Calculated properties

BeZnGe<sub>2</sub>As<sub>4</sub> (I-42m), temperature: 750 by Boltzmann equation in r²SCAN+rVV10 (remark: without scattering by electrons) => r2SCAN BTE lattice thermal conductivity at 750 K, averaged over x, y and z 10.41 W m-1 K-1, lattice contribution to the thermal conductivity along the least conducting axis at 750 K, calculated by solving the BTE with the r²SCAN functional 8.65 W m-1 K-1, ratio of κ<sub>L</sub> in the most conductive direction to that in the least conductive at 750 K (Boltzmann transport, r²SCAN) 1.31